Formula & Space group & System & Method & Remark & Result \\
\hline
m-HfO2 & - & vacancy on the oxygen sublattice paired with barium on the hafnium site (VO–BaHf), charge -1, spin 1/2, on the O site with 3 Hf at a mean 2.08 Å, about C1 symmetry, nucleus: Hf with 6 O at 2.07 to 2.19 Å, with the most spin & HSE06 hybrid DFT & hardly checked against measurements for such a metal; the orbital term is left out, and may be large; the isotropic part lacks core polarization & isotropic component of the ¹⁷⁷Hf hyperfine tensor 237 MHz; dipolar ¹⁷⁷Hf hyperfine coupling constant T (A∥ = a_iso + 2T) 15.3 MHz \\
O adatom on bare InAs(110) & - & - & transition-state theory on PBEsol with r²SCAN+rVV10's prefactor & the same calculation in r2SCAN+rVV10 missed its lab check on barriers; the saddle lies beneath the surface; the prefactor is assumed, and may be tenfold off & adatom hop rate per path along the easy diffusion direction at 25 °C 2.9e-12 s⁻¹; adatom hop rate per path along the easy diffusion direction at 100 °C 2.4e-07 s⁻¹; adatom hop rate per path along the easy diffusion direction at 250 °C 0.094 s⁻¹; adatom hop rate per path along the easy diffusion direction at 400 °C 120 s⁻¹ \\
amorphous Al2O3 with 7.2 OH per nm² & - & C atom (in a molecule with no bond to the surface; bonded to 2 H, C and Ru; one of 2 alike) of intact adsorbed tricarbonyl(2,3-dimethylbutadiene)ruthenium, coverage 0.90 per nm² & HSE06 ΔSCF on r²SCAN+rVV10 geometries & not checked against measurements; one small patch, and a learned potential made the glass; the surface is metastable, as it has a lower form & core-level C 1s binding-energy shift (relative to C bonded to 2 H, C and Ru in gaseous Ru(dmbd)(CO)3) -0.43 eV \\
PdSi & Pnma & structure type MnP, b < a < c, shear plane (010), shear direction [100], all other σ_ij = 0 & r2SCAN meta-GGA & - & Cauchy shear stress τ under 1.4% shear deformation 1.14 GPa; Cauchy shear stress τ under 3.5% shear deformation 2.81 GPa; Cauchy shear stress τ under 7% shear deformation 5.31 GPa; Cauchy shear stress τ under 10.5% shear deformation 7.25 GPa; Cauchy shear stress τ under 14% shear deformation 8.47 GPa; Cauchy shear stress τ under 17.5% shear deformation 8.95 GPa \\